First-principles data

r²SCAN gives Zr2Zn3Al3 (space group Pmmm) a longest distance from Zn to its first shell of neighbours of 2.876 Å.
r²SCAN predicts that orthorhombic Cs2ZnCl3F2 (space group No. 38) (under uniaxial strain of -0.5% in the [010] direction) has a longest distance from Zn to its first shell of neighbours of 2.391 Å.
r²SCAN predicts that Ba5ZnCd5 (space group Amm2) (+2% biaxial strain in the (001) plane) has a longest distance from Zn to its first shell of neighbours of 2.836 Å and a strain normal to the (001) plane of -1.896 %.
GGA-PBEsol gives orthorhombic Mn3Zn11 (space group No. 71) (biaxially strained by -1% in the (001) plane) a longest distance from Zn to its first shell of neighbours of 2.813 Å and a strain normal to the (001) plane of 0.586 %.
r²SCAN gives orthorhombic LaPdZn (space group No. 62) (under uniaxial strain of +2% in the [001] direction) a longest distance from Zn to its first shell of neighbours of 2.822 Å and a mean transverse strain of -0.782 %.
HSE predicts that monoclinic Cd2Zn2Se3Te (space group No. 5) (biaxially strained by -1% in the (001) plane) has a longest distance from Zn to its first shell of neighbours of 2.637 Å and a strain normal to the (001) plane of 1.030 %.
HSE gives orthorhombic MgZnTe2 (space group No. 31) (under uniaxial strain of +3% in the [100] direction) a longest distance from Zn to its first shell of neighbours of 2.713 Å and a mean transverse strain of -0.885 %.
GGA-PBEsol predicts that monoclinic Ag2ZnSnSTe3 (space group No. 8) (biaxially strained by -2% in the (001) plane) has a longest distance from Zn to its first shell of neighbours of 2.656 Å and a strain normal to the (001) plane of 2.667 %.